DFT results

According to HSE06 hybrid DFT, SrMg₅Bi₄ (space group P-3m1) has a calculated band gap of 0.6 eV.
According to evGW0@r²SCAN, B₂CSe (space group I-42d) (fixed B₂CS cell) has a calculated band gap of 1.6 eV.
According to HSE06 hybrid DFT, ZrNiSi (space group P4/nmm) has a calculated band gap of 0.0 eV.
According to rMS-RPBEl, BaCdOSe (space group P6₃mc) (+0.75% isotropic strain within the (0001) plane) has a calculated band gap of 1.8 eV.
According to r²SCAN+SOC, Ag₂CdGeTe₄ (space group I-42m) has a calculated band gap of 0.0 eV.
At the HISS level, LaCeIr₂Ga₆ (space group Amm2) (+2% isotropic strain within the (001) plane) shows a calculated band gap of 0.0 eV.
According to HSE06 hybrid DFT, PdCu₂ (space group C2/m) (uniaxial [100] strain of +2.4%, laterally clamped) has a calculated band gap of 0.0 eV.
According to MS0, MgZn₃STe₃ (space group Pmm2) has a calculated band gap of 1.7 eV.
At the OFR2 level, ordered Mg₀.₅Zn₀.₅Te (space group Pmc2₁) (-1.2% isotropic strain within the (100) plane) shows a calculated band gap of 1.9 eV.
At the HSE06 hybrid DFT level, CaAgCuSi₂ (space group I-4m2) (under 1.5 GPa) shows a calculated band gap of 0.0 eV.
At the r2SCAN meta-GGA level, herzenbergite (SnS) ((001)-plane biaxial strain: +3%, cell clamped out of plane) shows a calculated band gap of 1.6 eV. As measured, unstrained SnS (Pnma) has a band gap of 1.06 eV (single crystal, 300 K, indirect, XPS and IPES).
At the HSE06 hybrid DFT level, NiPdAgIn (space group Pmmm) shows a calculated band gap of 0.0 eV.